First-principles data

At the r²SCAN level, La3Ni2Rh2Ge4 (Immm, no. 71) shows a real part of the dielectric function at 633 nm of -0.38 and an imaginary permittivity ε″ at 633 nm of 13.